- thermal Al3Ti ALD on Al3Ti(110) with Al termination (first precursor TiBr4, second precursor Al(CH3CH(CH2)CH3)3), doses: 10 Pa for 2 s then 100 Pa for 10 s, with 5 s purges: a mean-field microkinetic model on optB88-vdW//rev-vdW-DF2 (worse than guessing on published processes) (remark: this model missed its lab check; the cycles deposit an excess of the co-reactant's metal, off the film's composition; the amount may depend on the film's assumed reach; the co-reactant alone keeps depositing its own metal) net Al growth per cycle at 300 °C 24000 atoms/nm², net Ti growth per cycle at 300 °C 2.9 atoms/nm²
- rock salt AlN with In on 16.7% of the cation sites, stress-free, one quasi-random Al40In8N48 cell: LDA (remark: the same calculation in r2SCAN+rVV10 missed its lab check) relative energy (wurtzite phase = 0) 368.5 meV per formula unit
- Si(100) 2×1 with both atoms of every dimer bearing one H, etch step (*Si)2(*SiH)GeH + H2O2(g) → (*Si)2GeH(OH) + *SiH(OH) (H2O2 breaking the Ge-Si dimer bond; Ge in place of the reacting Si atom), surface unit cell of 1.18 nm²: ωB97M-V//r²SCAN+rVV10 (remark: not checked against measurements) energy of adsorption before the reaction step (negative if bound) -0.24 eV, energy change from the separated reactants to the product -4.60 eV
- gaseous Zn(allyl)Cl, name: (allyl)chlorozinc: ωB97M-V//ωB97X-D3(BJ) (remark: not checked against measurements) ionization energy without geometry relaxation 9.07 eV, adiabatic ionization energy (AIE) 8.57 eV, EA (adiabatic) 0.46 eV, anion vertical detachment energy 1.52 eV
- clean TiN(100) surface, ordered monolayer of the phosphonic acid C11H25O3P (R-PO(OH)2 → RPO3H* + ½ H2, R = undecyl): rev-vdW-DF2 (remark: this kind of calculation missed its lab check) surface coverage that minimizes the energy per molecule (out of 3.2, 3.74 and 4.48) 4.48 molecules/nm²
- gas-phase reaction NbF5(PH3) → NbF5 + PH3: a collision-limit estimate on ωB97M-V//PBE0-D3(BJ) (remark: not checked against measurements) log10(k∞,max/s⁻¹) at 200 °C 12.2, log10(k∞,max/s⁻¹) at 300 °C 13.1
- monoclinic hafnium oxide, Hf-site Os (OsHf), total magnetic moment 1 μB for q = -1 and 0 μB for q = -2: DD-r²SCAN (remark: the host also self-traps holes; such values missed their lab check) FWHM at 0 K of the luminescence from hole capture by a centre of charge -2 0.48 eV
- amorphous SiO2 surface with an OH density of 4.1 nm⁻², reaction O-H* + ZrCl4 → O-ZrCl3* + HCl, 1.45 nm² surface unit cell: ωB97M-V//r²SCAN+rVV10 (remark: r2SCAN+rVV10 missed its lab check on barriers; one patch of a glass that a learned potential made; the slab has a lower form) ETS − EIS, with the adsorbed state as initial state (IS) 0.73 eV, transition-state energy referenced to the reactants at infinite separation -0.69 eV